When subsurface interstitial O under the Co/Si-terminated CoSi2(110) surface (the most weakly bound atom of an adsorbed layer of 4.9 O atoms/nm² (4 per cell), with the others left on the surface, most stable site up to 2.15 Å deep) is calculated with RPBE on rescaled rev-vdW-DF2 geometries (remark: the same calculation in rev-vdW-DF2 missed its lab check on pure metals; a whole plane shifted sideways, so it may depend on the slab's size), the energy relative to O on the surface is 2.45 eV.
We ran RPBE on rescaled rev-vdW-DF2 geometries on subsurface oxygen occupying an interstitial position in Ru(10-10) (the most weakly bound atom of an adsorbed layer of 14.4 O atoms/nm² (10 per cell), with the others left on the surface, most stable site 2.15 to 4.3 Å deep) (remark: the same calculation in rev-vdW-DF2 missed its lab check on pure metals; reference state: metastable, as a structure with a displaced host atom lies lower) and found that its energy relative to O on the surface is 0.90 eV.
When interstitial O in the subsurface of Al-terminated RuAl(100) (the most weakly bound atom of an adsorbed layer of 5.6 O atoms/nm² (4 per cell), with the others left on the surface, most stable site up to 2.15 Å deep) is calculated with r2SCAN+rVV10 on rescaled rev-vdW-DF2 geometries (remark: the same calculation in rev-vdW-DF2 missed its lab check on pure metals; metastable, as a structure with another adatom moved lies lower), the energy relative to O on the surface is 3.13 eV.
We ran BEEF-vdW on rescaled rev-vdW-DF2 geometries on subsurface interstitial O under the stepped Ir(211) surface (the most weakly bound atom of an adsorbed layer of 5.5 O atoms/nm² (4 per cell), with the others left on the surface, most stable site up to 2.15 Å deep) (remark: the same calculation in rev-vdW-DF2 missed its lab check on pure metals) and found that its energy relative to O on the surface is 2.03 eV.
We ran BEEF-vdW on rescaled rev-vdW-DF2 geometries on subsurface oxygen occupying an interstitial position in Pd(111) (the most weakly bound atom of an adsorbed layer of 5.0 O atoms/nm² (3 per cell), with the others left on the surface, most stable site 2.15 to 4.3 Å deep) (remark: the same calculation in rev-vdW-DF2 missed its lab check on pure metals) and found that its energy relative to O on the surface is 1.52 eV.
We ran r2SCAN+rVV10 on rescaled rev-vdW-DF2 geometries on subsurface interstitial O under the Si-terminated hexagonal MoSi2(10-11) surface (the most weakly bound atom of an adsorbed layer of 9.8 O atoms/nm² (7 per cell), with the others left on the surface, most stable site 2.15 to 4.3 Å deep) (remark: the same calculation in rev-vdW-DF2 missed its lab check on pure metals; the layer reconstructs the surface, and other reconstructions may be lower) and found that its energy relative to O on the surface is 3.68 eV.